| crystal | symmetry | case | method | result |
|---|---|---|---|---|
| Zr3Pd4 | R-3 | Pt substituting for Pd (site 2 of 3), 1 in 16 | PBEsol+DMFT | largest screened d-shell local moment in the paramagnetic phase 0.024 μ_B; largest instantaneous d-shell moment m_inst 0.812 μ_B |
| ScCo₂ intermetallic | P6₃/mmc, hexagonal | (101̄0) facet, 4.1 Å slab | PBEsol+DMFT | largest screened d-shell local moment in the paramagnetic phase 1.530 μ_B; largest instantaneous d-shell moment m_inst 1.802 μ_B |
| CoPt₂Ni₂ intermetallic | I4mm, tetragonal | substitutional Pb impurity at the Pt site (next to 4 Co, 4 Ni and 4 Pt), sublattice concentration 1/10 | PBEsol+DMFT | largest screened d-shell local moment in the paramagnetic phase 1.394 μ_B; largest instantaneous d-shell moment m_inst 1.816 μ_B |
| LaCoAs2 | I4/mmm | neutral As vacancy (4-fold site), 32-atom cell | PBEsol+DMFT | largest screened d-shell local moment in the paramagnetic phase 0.797 μ_B; largest instantaneous d-shell moment m_inst 1.605 μ_B |
| Sc₂NbZn intermetallic | P4/mmm, tetragonal | (110) facet, 4.3 Å slab | PBEsol+DMFT | largest screened d-shell local moment in the paramagnetic phase 0.171 μ_B; largest instantaneous d-shell moment m_inst 1.821 μ_B; m*/m_band 1.056 |
| VTe₂ (vanadium ditelluride) | P3̄m1, trigonal | - | PBEsol+DMFT | largest screened d-shell local moment in the paramagnetic phase 1.111 μ_B; largest instantaneous d-shell moment m_inst 2.163 μ_B |
| AlGaRh₂Mn₂Ti₂ | P4̄m2, tetragonal | - | PBEsol+DMFT | largest screened d-shell local moment in the paramagnetic phase 1.357 μ_B; largest instantaneous d-shell moment m_inst 2.248 μ_B |
| CrCuGeS₄ | C2/m, monoclinic | neutral Ge-on-S antisite defect (next to 1 Cr, 1 Cu and 2 Ge), simulation box of 28 atoms | PBEsol+DMFT | largest screened d-shell local moment in the paramagnetic phase 3.317 μ_B; largest instantaneous d-shell moment m_inst 3.524 μ_B |
| CrRh7 | Fm-3m | neutral Cr vacancy, 32-atom cell | PBEsol+DMFT | largest screened d-shell local moment in the paramagnetic phase 1.959 μ_B; largest instantaneous d-shell moment m_inst 2.808 μ_B |
| CdNiF₄ (cadmium nickel fluoride) | - | (010) thin film, ~10 Å slab cut parallel to the {110} planes of the tetragonal parent structure | PBEsol+DMFT | largest screened d-shell local moment in the paramagnetic phase 1.935 μ_B; largest instantaneous d-shell moment m_inst 1.952 μ_B |
| CoPt₃Ni₃ intermetallic | R3m, rhombohedral | (112̄0) facet, 4.0 Å slab | PBEsol+DMFT | largest screened d-shell local moment in the paramagnetic phase 1.711 μ_B; largest instantaneous d-shell moment m_inst 1.959 μ_B; m*/m_band 3.205 |
| Nb₂La₂O₅S₂ | I4/mmm, tetragonal | - | PBEsol+DMFT | largest screened d-shell local moment in the paramagnetic phase 0.298 μ_B; largest instantaneous d-shell moment m_inst 1.501 μ_B |